Simulation summary

At the r2SCAN ΔSCF level, an In atom (with a share of the trapped electrons; neighbours O at 2.17, 2.22, 2.23 and 2.27 Å; nearest metal Ga at 2.73 Å; 1.53 Å from the defect) at an O vacancy (charge 0; the missing O was bonded to 2 In and 1 Ga; nearest metals In at 1.5 Å, Ga at 1.7 Å, In at 2.5 Å, Zn at 3.2 Å and In at 3.5 Å) in InGaZnO₄ (amorphous, low density, 5.53 g/cm³) (remark: not checked against measurements; a learned potential made the glass) shows a ΔE_B(In 3d) with respect to the pristine-film In average of -0.19 eV.